Calculated properties

reaction Ru(acac)2(CO)2* + O* → Ru(acac)(CO)2* + CH3C(O)2CHC(CH3)O* on Ru(10-15), acac: acetylacetonate | harmonic transition-state theory on rev-vdW-DF2 (remark: this method missed its lab check on barriers; a much lower path may exist; DFT didn't follow the whole path) | log10 of the forward reaction rate per site in s⁻¹ at unit coverages and 200 °C: -1.6 | log10 of the forward reaction rate per site in s⁻¹ at unit coverages and 300 °C: 0.9 | log10 of the forward reaction rate per site in s⁻¹ at unit coverages and 400 °C: 2.7 | log10 of the backward rate constant in site⁻¹ s⁻¹ at 300 °C and unit coverages: -16.2
ZnInGaO4 (R3m), Y on Zn's site, ordered model, charge +1, no free-carrier scattering, averaged over directions | PBEsol (partly with r²SCAN force constants) + T-matrix and Boltzmann transport (remark: the same calculation in r2SCAN missed its lab check on dopants that give free carriers; the defect's scattering is probably a little low; the real, disordered material conducts heat much less well) | κL at 300 K with 1 × 10¹⁷ defects/cm³: 23.2 W/m-K | κph (T = 300 K, n_def = 1 × 10¹⁸ cm⁻³): 23.2 W/m-K | lattice heat conductivity for 1 × 10¹⁹ defects per cubic centimeter at 300 K: 22.6 W/m-K | lattice thermal conductivity at 300 K for a defect concentration of 1 × 10²⁰ cm⁻³: 19.4 W/m-K | lattice thermal conductivity κL (300 K, 1e21 defects/cm³): 11.8 W/m-K
bare W(110), surface W atom (bonded to 10 W, and to 2 C and Ru of the adsorbate; 0.1 Å above the adsorbate-free surface's top heavy atom) beside intact adsorbed RuCp2, coverage 0.88 per nm² | r²SCAN+rVV10 (remark: partly dissociated, with a bond stretched by over 18%) | shortest W–W bond: 2.69 Å | d_max(W–W): 3.22 Å | shortest surface–adsorbate W–C distance: 2.23 Å | longest surface–adsorbate W–C bond: 2.27 Å | r(W_surf–Ru_ads): 2.88 Å
HfF4(100) slab with one more HfF4 unit, reaction HfCl* + F* + SiCl4(g) → HfCl2* + SiFCl3(g) at the added Hf atom (originally bonded to 6 F), 1.52 nm² cell | r²SCAN+rVV10 (remark: not checked against measurements) | ligand uptake energy (negative = exothermic): -0.27 eV
m-HfO2, O_i, charge +1, spin 1/2, about C1 symmetry, nucleus: Hf with 8 O at 2.04 to 2.77 Å, 2.77 Å from the atom with the most spin | DD-PBE0 on HSE06 geometries (remark: the isotropic part lacks core polarization) | ¹⁷⁷Hf isotropic hyperfine parameter a_iso: 4.70 MHz | ¹⁷⁷Hf dipolar HFC A_dip (A∥ = A_iso + 2A_dip): 1.76 MHz
amorphous oxide with a metal composition of In:Ga:Zn = 1:1:2, In atom (neighbours O at 2.09, 2.11, 2.30 and 2.37 Å; nearest metal Zn at 3.02 Å; 1.94 Å from the defect) with the most spin in its sphere at an O vacancy holding one H (charge 0; as H on metal; the missing O was bonded to 2 In and 2 Zn; nearest metals In at 1.9 Å, Zn at 2.0 Å, Zn at 2.2 Å, In at 2.7 Å and Zn at 3.5 Å) | LAK on r²SCAN geometries (remark: a learned potential made the glass; this form is never the stable one in HSE06) | s-orbital spin population in the atom's PAW sphere: 0.196 electrons | p component of the local spin magnetization in the PAW sphere: 0.119 electrons | l = 2 spin population in the atom's PAW augmentation sphere: -0.007 electrons
gaseous HfCl4(C2H4), name: tetrachloro(ethylene)hafnium | ωB97M-V//ωB97X-D3(BJ) | proportion of C 2p character in the vertically ionised molecular orbital: 53 % | proportion of Cl 3p character in the vertically ionised molecular orbital: 44 % | root-mean-square orbital radius r_rms of the electron removed by vertical ionization: 2.4 Å
diamond (C), Cd_C, in its lowest form at each charge | hybrid DFT (HSE06) | (+1/0) charge transition level above the VBM at -1.5% hydrostatic volume change: 1.613 eV | (+1/0) charge transition level above the VBM at +1.5% hydrostatic volume change: 1.587 eV | Ev-referenced +1/0 charge-state transition energy at -2% biaxial strain in the (001) plane, most favourable orientation: 1.306 eV | Ev-referenced +1/0 charge-state transition energy at +2% biaxial strain in the (001) plane, most favourable orientation: 1.220 eV | (+1/0) charge transition level above the VBM at -1% strain under uniaxial stress along [110], most favorable defect orientation: 1.510 eV
AlMe3 adsorbed on bare α-quartz SiO2(0001), closed by siloxane bridges, coverage 0.70 per nm², intact | RPBE-D3//r²SCAN+rVV10 (remark: not checked against measurements) | Ead with ½ E(Al2Me6) as the gas-phase reference: -0.04 eV
amorphous oxide with a metal composition of In:Ga:Zn = 2:1:3, Zn atom (neighbours O at 1.89, 1.92, 2.02 and 2.16 Å; nearest metal Zn at 2.66 Å; 2.46 Å from the defect) at an O vacancy (charge +1; the missing O was bonded to 1 In and 2 Zn; nearest metals In at 1.4 Å, Zn at 2.5 Å, Zn at 2.8 Å, In at 3.0 Å and Zn at 3.2 Å) | DFT (r2SCAN) (remark: not checked against measurements; a learned potential made the glass; the isotropic part lacks core polarization; this form is never the stable one in HSE06) | a_iso(⁶⁷Zn): -8.4 MHz | ⁶⁷Zn hyperfine coupling Axx (smallest-magnitude principal value): -6.8 MHz | zinc-67 principal hyperfine parameter A of intermediate magnitude: -8.2 MHz | zinc-67 principal hyperfine parameter A of largest magnitude: -10.1 MHz
a 3-atom Pd cluster on Mo(110), lowest flat-lying form | r²SCAN+rVV10 | minimum Pd–Pd distance within the cluster: 2.79 Å | distance to the nearest surface Mo atom: 2.54 Å | total Bader charge of the cluster: -1.57 e | cluster net spin magnetic moment from Hirshfeld analysis: 0.0 Bohr magnetons | cluster–substrate binding energy excluding the relaxation of the detached cluster (positive = bound): 12.40 eV
reaction (MeCp)* → cyclo[C(CH2)CHCHCHCH]* + H* on Ir(111) | r²SCAN+rVV10//rev-vdW-DF2 (remark: the same calculation in rev-vdW-DF2 missed its lab check) | activation energy (Ea) relative to the adsorbed reactant state: 0.43 eV
polar orthorhombic HfO2 (space group Pca2_1) with 3.12% of the cations replaced by Gd and 3.12% by Nb, stress-free, one quasi-random Hf30GdNbO64 cell, single domain, axis 1 the long one and 3 along the polarization as counted from fluorite | DFT (r2SCAN) (remark: not checked against measurements) | d33: -1.6 pm/V | d31: -4.3 pm/V | d32: -1.7 pm/V | d15: -3.5 pm/V | d24: 7.1 pm/V | substrate-clamped piezoelectric response d33,f along c: -3.35 pm/V
gas-phase dissociative ionization e⁻ + AsMe2(NHMe) → AsMe2 + NHMe⁺ (rearranged) + 2 e⁻ | ωB97M-V//ωB97X-D3(BJ) (remark: not checked against measurements) | 0 K thermochemical limit for the reaction: 8.59 eV
TiN(111) surface with 1 ML of NH at the lattice positions of the next N layer, MoCl5 adsorbed, 0.93 nm² cell | optB88-vdW//r²SCAN+rVV10 (remark: not checked against measurements; crowded by its periodic images; the adsorbed molecule is an ion) | molecular adsorption energy (negative if bound): -2.12 eV
free-standing ZrO2 slab (parent phase: monoclinic P21/c, orientation: (-111), cation layers: 5), with 3 HCl taken up on each face per 44 Å² cell | r²SCAN+rVV10 (remark: not checked against measurements) | effective coordination number in cation layer 1 from the surface, averaged over both faces: 6.6 | effective coordination number in cation layer 2 from the surface, averaged over both faces: 6.7 | effective coordination number in cation layer 3 from the surface, averaged over both faces: 6.7
amorphous Ga-Zn oxide (Ga:Zn = 5:1), O atom (bonded to 2 Ga and 1 Zn; 3.90 Å from the defect) at an O vacancy holding one H (charge -1; as H on metal; the missing O was bonded to 3 Ga; nearest metals Ga at 1.6 Å, Ga at 1.8 Å, Ga at 2.1 Å, Ga at 3.4 Å and Ga at 3.4 Å) | DFT (r2SCAN) (remark: not checked against measurements; a learned potential made the glass; metals trap two of the electrons, and in HSE06 such forms are almost never as stable as charge +1; without the cell's charged background, about 0.2 eV higher per unit of positive charge; with the core hole its sign may differ) | initial-state O 1s core-level binding energy shift relative to the O average in the defect-free film: -0.04 eV | initial-state O 1s core-level binding energy shift relative to the same atom in the defect-free structure: 0.03 eV
water-solvated [CeF4(H2O)4] complex, dodecahedral, singlet | B3LYP-D4/C-PCM with no outer waters | length of the shortest Ce–F bond: 2.135 Å | longest Ce–F bond distance: 2.140 Å | r_min(Ce–O_water): 2.613 Å | greatest cerium–oxygen bond length to an aqua ligand: 2.635 Å
the gas-phase reaction Cu(hfac)2(NH2Me) → Cu(hfac)2 + MeNH2, hfac: hexafluoroacetylacetonato | a collision-limit estimate on ωB97M-V//PBE0-D3(BJ) (remark: not checked against measurements) | upper bound on log10(k∞/s⁻¹) at 200 °C: 9.1 | upper bound on log10(k∞/s⁻¹) at 300 °C: 10.6 | upper bound on log10(k∞/s⁻¹) at 400 °C: 11.7
Nb(110) at a terrace loading of 0.8 F/nm², etch step *NbF + *F → NbF2(g) (the Nb is an adatom, and takes F from the terrace), 1.23 nm² cell | r²SCAN+rVV10 (remark: not checked against measurements; a higher saddle may lie on the way; the open-shell product is less sure) | Ea,overall (largest rise from any state to a later one, incl. desorption): 4.60 eV
Cu (Fm-3m), carbon atoms inserted at random interstitial positions, 2.9 per 100 lattice sites, atoms at rest, averaged over directions | PBEsol + Kubo-Greenwood (remark: not checked against measurements) | residual resistivity ρ0: 21.4 μΩ cm | specific residual resistivity of the defects ρ0/c: 7.4 μΩ cm per % of sites
interfacial Co at coincident Mo(001)/TiN(001), one solute atom per 0.79 nm², matched at 8:9 surface cells, rotated by 45°, TiN strained by -0.7% and -0.7% | DFT-PBEsol (remark: not checked against measurements; an idealized interface, with no sites tried inside the TiN) | segregation energy at the most stable site, relative to a substitutional site in bulk Mo (negative = favorable segregation): -2.45 eV
amorphous oxide with a metal composition of In:Ga:Zn = 3:2:1, O atom (bonded to 3 In and 1 Ga; 3.33 Å from the defect) at an O vacancy holding one H (charge +1; as H on metal; the missing O was bonded to 3 In and 1 Ga; nearest metals In at 1.9 Å, In at 2.2 Å, In at 2.6 Å, Ga at 2.7 Å and In at 3.8 Å) | DFT (r2SCAN) (remark: not checked against measurements; a learned potential made the glass; without the cell's charged background, about 0.2 eV higher per unit of positive charge; with the core hole its sign may differ) | initial-state O 1s core-level binding energy shift relative to the O average in the defect-free film: 0.19 eV | initial-state O 1s core-level binding energy shift relative to the same atom in the defect-free structure: -0.23 eV
amorphous In-Zn oxide (In:Zn = 1:3), O atom (bonded to 3 In and 1 Zn at 1.96 to 2.62 Å), defect-free, quenched sample 2 | LAK on r²SCAN geometries (remark: such values missed their lab check; a learned potential made the glass) | C_Q(¹⁷O): 1.46 MHz